{"formula": "+2 charged peroxide defect (self-trapped holes) in amorphous indium gallium zinc oxide (In:Ga:Zn = 4:1:1)", "xc": "DD-PBE0", "remark": "a learned potential made the glass; not checked against measurements, and a related check on crystals missed", "std. dev. of the (+2/0) CTL over VBM sites [eV]": 0.08, "standard deviation over sites at the valence band maximum of the transition level ε(+2/0) relative to the VBM [eV]": 0.09}
{"formula": "monoclinic HfO2, space group P21/c, with Sc on 6.25% and W on 3.12% of cation sites", "case": "fully relaxed, single Hf29Sc2WO64 SQS", "xc": "r²SCAN+rVV10", "direction-averaged clamped-strain static permittivity": 17.9, "lowest eigenvalue of the clamped static dielectric tensor": 14.5, "intermediate principal value of the clamped static dielectric tensor": 18.6, "maximum principal value of the clamped static dielectric tensor (constant strain)": 20.5}
{"formula": "S replacing W at the (112)[1-10] STGB in C11b WSi2", "case": "substituted for W where the boundary is most open, one solute atom per 0.82 nm² of grain boundary", "xc": "r²SCAN", "remark": "not checked against measurements; the solute relaxes over 1 Å off that site", "segregation energy relative to a substitutional site in bulk WSi2 (negative = favorable segregation) [eV]": -2.10}
{"formula": "single Sn atom on a freestanding h-BN monolayer with a tetravacancy made by removing one boron atom and its three nearest neighbours", "xc": "r²SCAN+rVV10", "remark": "this method missed its lab check", "binding energy at the most stable site, relative to the free atom (positive = bound) [eV]": 1.40, "ETS − E_free atom for penetration through the sheet [eV]": 0.27, "energy at the most stable site relative to bulk Sn [eV]": 1.99, "formation energy of the pass-through transition state, referenced to bulk Sn [eV]": 3.66, "most favourable site energy, adatom on the perfect sheet taken as zero [eV]": -0.85, "transition-state energy of through-layer migration, adatom on the pristine layer as reference [eV]": 0.82}
{"formula": "V_O in amorphous In-Ga-Zn-O (In:Ga:Zn = 1:1:4 at. ratio)", "case": "avg. over sites", "xc": "HISS", "remark": "a learned potential made the glass; leaves out levels buried in the valence band, so may be too shallow; some of its traps are shallow in r2SCAN, and may ionise in a larger cell", "position of the filled Kohn-Sham defect state relative to the CBM, q = 0 [eV]": -1.94}
{"formula": "amorphous SiO2 with one added Cu atom", "case": "charge state q = +1, arithmetic mean over cells", "xc": "DD-PBE0 on r²SCAN geometries", "remark": "the same calculation in r2SCAN missed its lab check; a learned potential made the glass", "overall barrier to travel 10 Å from the most stable position [eV]": 0.56}
{"formula": "an adlayer of NH on Ni(111)", "case": "0.85 nm² cell", "xc": "rev-vdW-DF2", "remark": "not checked against measurements; a forced packing, past saturation", "adlayer formation energy per adsorbate at 16.5/nm², with gaseous NH3 and H2 as reference states [eV]": 1.07}
{"formula": "anatase cell of 16 TiO2 units in which calcium replaces 1 of the titanium atoms and fluorine replaces 2 of the oxygen atoms", "case": "most favorable arrangement found, no external stress", "xc": "LDA", "remark": "the same calculation in r2SCAN+rVV10 missed its lab check; the rutile cell can't hold a distortion that may lower it; these methods wrongly put other TiO2 phases below rutile", "total energy with respect to the rutile phase [meV per formula unit]": -44.2}
{"formula": "SiH3(NEt2) adsorbed on α-quartz SiO2(0001) with 9.7 geminal silanols per nm²", "case": "intact molecule, surface coverage 0.70 nm^-2", "xc": "r²SCAN+rVV10", "shortest donor-H-to-acceptor distance in O-H···N hydrogen bonds from the surface [Å]": 1.60, "largest change in Si-N bond length on adsorption [Å]": 0.041, "largest change in C-N bond length on adsorption [Å]": 0.025}
{"formula": "otherwise H-terminated Si(001)-(2×1)", "case": "reaction Ge2H6(g) → GeH3* + GeH3* (dissociative adsorption; GeH3 goes to the Ga atom and GeH3 to the Si atom) at the two atoms of one dimer (bare Si and bare Ga), surface supercell of 2.36 nm²", "xc": "transition-state theory on HSE06-D3(BJ)//r²SCAN+rVV10", "remark": "r2SCAN+rVV10 missed its lab check on barriers", "log10(rate/s⁻¹) per free site from the gas at 1 Torr, 400 °C": 1.9, "log10(rate/s⁻¹) per free site from the gas at 1 Torr, 600 °C": 2.0, "log10(rate/s⁻¹) per free site from the gas at 1 Torr, 800 °C": 2.1, "log10(rate/s⁻¹) per free site from the gas at 1 Torr, 1000 °C": 2.2, "log10 k_ads→TS (k in s⁻¹) at 400 °C": 7.8, "log10 k_ads→TS (k in s⁻¹) at 600 °C": 9.0}
{"formula": "Ta", "sg": "Im-3m", "case": "interstitial F, under 1 bar each of HF and H2, if no compound forms", "xc": "RPBE on rescaled r²SCAN geometries", "remark": "not checked against measurements", "log₁₀ ceq (dissolved F atoms per host atom, T = 100 °C)": -26.2, "log₁₀ ceq (dissolved F atoms per host atom, T = 400 °C)": -16.2, "log₁₀ ceq (dissolved F atoms per host atom, T = 800 °C)": -11.5}
{"formula": "Si0.5Ge0.5(100)-(2×1), with one Cl on each dimer atom", "case": "recoil ejection of Cl from the surface, kick along the outward normal to the Cl atom, which has 1 Cl-Si bond to the surface and lies 0.11 Å below the highest atom, 1.22 nm² cell at 0 K, one trajectory after a recoil of 5.278 eV", "xc": "r²SCAN molecular dynamics", "strongest attractive force pulling the chlorine atom back towards the surface [eV/Å]": 2.86, "upward displacement of the Cl atom at maximum force [Å]": 0.52, "trajectory angle to the surface normal upon detachment of the chlorine [deg]": 22, "kinetic energy of Cl parallel to the surface at the moment of escape [eV]": 0.07, "kinetic energy in the slab upon escape of the chlorine atom [eV]": 0.45, "Δr_max of the slab atoms as the ejected Cl comes clear [Å]": 0.53}